When Ir₃Fe [P6₃/mmc, No. 194] (constrained to the MoIr₃ lattice) is calculated with OFR2, the theoretical band gap E_g is 0.0 eV.
When NiCo₂W [P4/mmm, No. 123] is calculated with r2SCAN, the theoretical band gap E_g is 0.0 eV.
We ran TASK on NaAuS2 [Cmcm] and found that its theoretical band gap E_g is 1.0 eV.
We ran r2SCAN50 on GaInB₂As₄ [P1, No. 1] and found that its theoretical band gap E_g is 3.0 eV.
When C₂H₇ClN₄O₅ [P2₁/c, No. 14] is calculated with LDA, the theoretical band gap E_g is 4.8 eV.
When Al₅NiTi₄ [P4/mmm, No. 123] is calculated with vdW-DF-C09, the theoretical band gap E_g is 0.0 eV.
When C₄Cl₄S₃ [P1̄, No. 2] (under biaxial strain of +1.5% in the (001) plane, other dimensions fixed) is calculated with PBE0, the theoretical band gap E_g is 4.0 eV.
We ran r2SCAN-L on PbCoLu [P6₃/mmc, No. 194] and found that its theoretical band gap E_g is 0.0 eV.
When Pt₂Nb [Fd3̄m, No. 227] is calculated with HSE06, the theoretical band gap E_g is 0.0 eV.
When AlHfN [P4/nmm, No. 129] is calculated with HSE06, the theoretical band gap E_g is 0.0 eV.
When Pb2TiSnO6 [Pmm2] is calculated with HSE06, the theoretical band gap E_g is 3.4 eV.
When ScHfIn4 [F-43m] is calculated with HSE06, the theoretical band gap E_g is 0.0 eV.
When Zr4CoNiGe2Si2 [Cm] is calculated with BEEF-vdW, the theoretical band gap E_g is 0.0 eV.
When C₉H₁₁NS₃ [P1, No. 1] is calculated with r2SCAN+rVV10, the theoretical band gap E_g is 3.0 eV.
We ran HSE06 on Pb₂In [I4/mmm, No. 139] and found that its theoretical band gap E_g is 0.0 eV.
We ran GW (G0W0 from HSE06) on TaF₃Br [C2/m, No. 12] and found that its theoretical band gap E_g is 4.7 eV.
We ran PBEsol on Cd₃Ag₃Mg₂ [P6̄m2, No. 187] (uniaxial strain ∥ [11̄00]: +1.6%) and found that its theoretical band gap E_g is 0.0 eV.
We ran r2SCAN on SnAlBa₆Sb [P6̄, No. 174] and found that its theoretical band gap E_g is 0.0 eV.
We ran v2-sregTM on Al₄InP₄As [I4̄, No. 82] and found that its theoretical band gap E_g is 1.8 eV.
We ran PBEsol on Ruddlesden-Popper Zr₃Ba₄S₁₀ [I4/mmm, No. 139] (uniaxial strain ∥ [110]: +1.5%) and found that its theoretical band gap E_g is 0.3 eV.
We ran HSE06 on GaTa₂C MAX phase [P6₃/mmc, No. 194] and found that its theoretical band gap E_g is 0.0 eV.
We ran WC on ScLaOSe₂ [P4/nmm, No. 129] (remark: doubtful: the gap is so narrow that the bands may be crossed or inverted) and found that its theoretical band gap E_g is 0.1 eV.
We ran M06-SX on LiRb₂AsF₆ [Fm3̄m, No. 225] (uniaxial strain ∥ [001]: -3.6%) and found that its theoretical band gap E_g is 6.6 eV.
We ran HSE06 on GaNi₂Ti [P4/mmm, No. 123] (constrained to the TiNi₂Al lattice) and found that its theoretical band gap E_g is 0.0 eV.